Simulation summary

## rhombohedral Li₄PmDy₃Se₈ (R-3m)
r²SCAN results
remark: 4f levels left out
calculated electronic band gap: 1.89 eV

## cubic ZnIn (Pm-3m)
r²SCAN results
calculated electronic band gap: 0.00 eV

## monoclinic C₁₉H₁₂INO (P2₁)
HSE results
calculated electronic band gap: 3.38 eV

## T′-Sm₂CuO₄
HSE results
remark: 4f levels left out
calculated electronic band gap: 2.44 eV
measured: optical gap 1.2 eV

## cubic Ti₂WCu (Fm-3m)
r²SCAN results
calculated electronic band gap: 0.00 eV

## tetragonal Sr₄Fe₃WO₁₂ (P4/mmm)
r2SCAN+U results
calculated electronic band gap: 0.34 eV

## monoclinic BaLa₂IrO₆(O₂) (P2/m)
HSE results
calculated electronic band gap: 2.02 eV

## Sr3Y2BiCu3FeO12 (Amm2)
r2SCAN+U results
calculated electronic band gap: 0.34 eV

## monoclinic NaMn₂S₄ (P2/m)
HSE results
calculated electronic band gap: 0.00 eV

## rhombohedral AgScS₂ (R3m)
HSE results
calculated electronic band gap: 2.42 eV

## monoclinic LiBaBS₃ (P2₁/c)
HSE results
calculated electronic band gap: 3.09 eV

## Sr2PaNpO6 (P21/c)
r2SCAN+U results
calculated electronic band gap: 0.89 eV

## monoclinic CsCuPS₃ (P2₁/c)
HSE results
calculated electronic band gap: 3.31 eV

## orthorhombic BaSrCuGe₃ (Fmmm)
r²SCAN results
calculated electronic band gap: 0.00 eV

## orthorhombic Sr₃In₅ (Cmcm)
r²SCAN results
calculated electronic band gap: 0.00 eV

## TlBa2YO5 (Cmc21)
HSE results
calculated electronic band gap: 2.49 eV